According to r2SCAN+rVV10, the silver mercury gallium sulfide AgHg₂GaS₄ (I4̄2m, no. 121) has a modulus of elasticity in shear of 15 GPa and an elastic modulus of 42 GPa. At the r2SCAN+U level, the titanium vanadium oxide Ti₂VO₄ (C2/m, no. 12) shows a D_calc of 4.47 g/cm3 and an E_compound − E_competing phases of 37 meV/atom. According to r2SCAN meta-GGA, CaMg₂Rh intermetallic (Pnma, no. 62) has a D_calc of 3.65 g/cm3, an E_compound − E_competing phases of -31 meV/atom, a crystal binding energy relative to isolated atoms of 3.12 eV/atom and an electronic density of states at the Fermi level N(E_F) of 0.45 per eV per atom. According to the study of doping limits (r2SCAN, against HSE06's band edges), Ca2BeN2 (I4/mmm) has an n-type pinning energy below the CBM of -1.00 eV and a p-type pinning energy relative to the VBM of -0.30 eV. According to r2SCAN meta-GGA, a (0001)-oriented surface of chromium zirconium oxide Cr₂ZrO₈ (P3̄m1, no. 164) (spin polarisation off) has an ionization energy of 8.92 eV. According to r2SCAN meta-GGA, the sodium yttrium iridium oxide NaYIrO₄ (Pnma, no. 62) has a V/N of 11.9 Å3/atom. According to r2SCAN meta-GGA, a (112̄0)-oriented surface of TaRhGa intermetallic (P6₃/mmc, no. 194) has a surface energy of 2.06 J/m2. According to RPBE, a (101)-oriented surface of nickel phosphide Ni₁₂P₅ (I4/m, no. 87) has an O adsorption energy (RPBE) of 0.30 eV, a C adsorption energy (RPBE) of 2.27 eV and a difference in energy of adsorption (C minus O) at the GGA-RPBE level of 1.973 eV. At the r2SCAN meta-GGA level, the (311) surface of CaMgNi4 (F-43m) shows a surface energy of 1.47 J/m2. At the HSE06 hybrid DFT level, Pb₄GeTe₅ (R3̄m, no. 166) shows a calculated E_g^dir of 0.99 eV. According to r2SCAN meta-GGA, the zinc indium oxide Zn₂In₂O₅ (R3m, no. 160) has a formation energy of -1.66 eV/atom. At the r2SCAN+U+rVV10 level, Sr2NiUO6 (P21/c) shows a V/N of 13.5 Å3/atom. At the r2SCAN+rVV10 level, the mercury zinc telluride HgZn₂Te₃ (Cc, no. 9) shows a D_calc of 6.54 g/cm3, an E_compound − E_competing phases of 4 meV/atom and a crystal binding energy relative to isolated atoms of 2.32 eV/atom. According to r2SCAN meta-GGA, interstitial Ga in Zr3NbC4 (R-3m) (remark: with one C atom pushed out of its site) has a relaxation volume of one Ga interstitial of 21.7 Å³. At the r2SCAN+rVV10 level, Zr₆NiGa₂ intermetallic (P6̄2m, no. 189) shows an incompressibility of 115 GPa. At the r2SCAN meta-GGA level, a (010)-oriented surface of Sr₁₃Ir₂ intermetallic (P1̄, no. 2) shows an energy of hydrogen adsorption with the regularized-restored SCAN (r²SCAN) functional of -0.73 eV, a r²SCAN adsorption energy of CH₃ of 0.03 eV and a r2SCAN adsorption energy of H relative to that of CH₃ of -0.76 eV.